First-principles data

| Formula | Space group | System | Functional | Median free path (heat carriers) [nm] | Median speed (heat carriers) [km/s] | Median lifetime (heat carriers) [ps] |
|---|---|---|---|---|---|---|
| strontium hafnium oxide | R3̄ | at 600 K | DFT-r2SCAN | 31 | 2.8 | 9.6 |